ordered NiSi0.125Ge0.875 (Pm)
functional: GGA-PBE
remark: doubtful: it includes the strain energy of another functional's geometry
ΔHf: -0.32 eV/atom

NdFe6SnGe5 (Cmcm)
functional: GGA-PBE
ΔHf: -0.21 eV/atom

In2SbAs (P1)
functional: GGA-PBEsol
ΔHf: -0.12 eV/atom

Ge2CO6 (C222)
functional: SevenNet-l3i5 (machine-learned potential)
ΔHf: -1.26 eV/atom

CuGeAl2Te5 (P3m1)
functional: DFT-LDA
ΔHf: -0.21 eV/atom

HfMo2C2Si (P3m1)
functional: GGA-PBE
ΔHf: -0.21 eV/atom

VMoSe2Te2 (P3m1)
functional: PET-OMat-S (machine-learned potential)
remark: doubtful: it includes the strain energy of another functional's geometry
ΔHf: -0.46 eV/atom

ScWMn11 (Cm)
functional: GGA-PBE
ΔHf: -0.01 eV/atom

In4Al2P3As3 (Cm)
functional: PBE+D3
remark: doubtful: it includes the strain energy of another functional's geometry
ΔHf: -0.34 eV/atom

Cs2CdF2Cl2 (P4/mmm)
functional: DFT-LDA
remark: doubtful: it includes the strain energy of another functional's geometry
ΔHf: -2.23 eV/atom

TaRu2N3 (P-6m2)
functional: PET-OMat-S (machine-learned potential)
ΔHf: 0.15 eV/atom

Bi2TaSbO8 (Cm)
functional: SevenNet-0 (machine-learned potential)
ΔHf: -1.84 eV/atom

CaRu2TiO6 (R32)
functional: MACE-MPA-0 (machine-learned potential)
ΔHf: -1.83 eV/atom

Pd5NiGe3 (Amm2)
functional: PET-OMat-S (machine-learned potential)
ΔHf: -0.49 eV/atom

ordered Hf0.25Zr0.75S2 (P1)
functional: GGA-PBEsol
ΔHf: -1.56 eV/atom

Ga4As3F3 (C2)
functional: PBEsol+D3(BJ)
remark: doubtful: it includes the strain energy of another functional's geometry
ΔHf: -0.93 eV/atom